Computed values

Crystal  Space group  System  Method  Remark  Result
Ca2Al2O5 (calcium aluminum oxide)  Fmmm  germanium-on-aluminum substitution (GeAl) (4-fold site), 1 in 8  RS-DDH  doubtful  theoretical largest energy gap near the Fermi level 2.765 eV
AsSe2  C2/m  phosphorus-on-selenium substitution (PSe) (site 3 of 4), 1 in 24  HSE06+D3(BJ)  -  theoretical largest energy gap near the Fermi level 1.094 eV; theoretical HOMO-LUMO gap 0.000 eV
KNa2BiBr6  R3  neutral K interstitial, 30-atom cell  PBEsol  -  theoretical largest energy gap near the Fermi level 2.430 eV; theoretical HOMO-LUMO gap 0.432 eV
BaZn2Si2O7  Cmcm  mercury-on-zinc substitution (HgZn), 25% Hg  PBEsol  -  theoretical largest energy gap near the Fermi level 2.595 eV; theoretical HOMO-LUMO gap 2.595 eV
Zn2Si3O8  C2/m  neutral interstitial silicon (Si_i), 26-atom cell  PBEsol  -  theoretical largest energy gap near the Fermi level 1.428 eV; theoretical HOMO-LUMO gap 0.811 eV
pyrite PtN2  -  -  vdW-DF-cx  -  theoretical largest energy gap near the Fermi level 1.488 eV; theoretical HOMO-LUMO gap 1.488 eV
Y3CuSiSe7  P63  I substituting for Se (site 2 of 3), 1 in 14  HSE06  -  theoretical largest energy gap near the Fermi level 2.336 eV; theoretical HOMO-LUMO gap 0.000 eV
Ge  P-3m1  -  B3LYP  doubtful: the run may have ended in a false, metastable or unconverged electronic or spin state  theoretical largest energy gap near the Fermi level 0.434 eV; theoretical HOMO-LUMO gap 0.434 eV
Sc2GaAl2N5 (scandium gallium aluminum nitride)  R-3m  neutral antisite aluminum on the gallium sublattice (AlGa), 40-atom cell  DD-r2SCANH  -  theoretical largest energy gap near the Fermi level 2.529 eV; theoretical HOMO-LUMO gap 2.529 eV
Ga2B5P6Sb  R3m  neutral Ga-on-B antisite (site 1 of 5), 42-atom cell  optPBE-vdW  -  theoretical largest energy gap near the Fermi level 0.216 eV; theoretical HOMO-LUMO gap 0.216 eV
BaLa2RuO6 (barium lanthanum ruthenium oxide)  R-3  lutetium-on-lanthanum substitution (LuLa), 1 in 8  r2SCAN  -  theoretical largest energy gap near the Fermi level 1.235 eV; theoretical HOMO-LUMO gap 0.678 eV
Mn2Sb2O7  Fd-3m  sulfur-on-oxygen substitution (SO) (4-fold site), 1 in 28  HSE06  not the ground state  theoretical largest energy gap near the Fermi level 1.096 eV; theoretical HOMO-LUMO gap 1.096 eV; total spin magnetic moment of the cell 40 Bohr magnetons; maximum local spin moment 4.473 Bohr magnetons